Simulation summary

We ran TASK on an S vacancy near the interface of an amorphous SiO2 layer on a MoS2 monolayer (interface 1, 1.5 Å deep in the monolayer MoS2) (remark: one site in one model; one charge is only metastable; the same calculation in HSE06 missed its lab check) and found that its E_t − E_V (+1/0, ML MoS2) is -0.15 eV.
We ran HSE06+D3(BJ) on a dangling O bond (O bonded to only one Al) near the amorphous Al2O3/single-layer MoS2 interface (a-Al2O3 side of interface 2, d = 0.3 Å) (remark: one site in one model; a metastable level; a nearby site is lower; a lower state of another sort isn't counted; includes a wider rearrangement of the stack; the carrier is trapped on other atoms nearby; this method missed its lab check) and found that its E_t − E_V (0/-1, ML MoS2) is 1.33 eV.
When a dangling O bond (O bonded to only one Hf) near the amorphous HfO2/single-layer MoS2 interface (a-HfO2 side of interface 1, d = 2.0 Å) is calculated with TASK (remark: one site in one model; the same calculation in HSE06 missed its lab check), the E_t − E_V (+1/-1, ML MoS2) is 0.38 eV.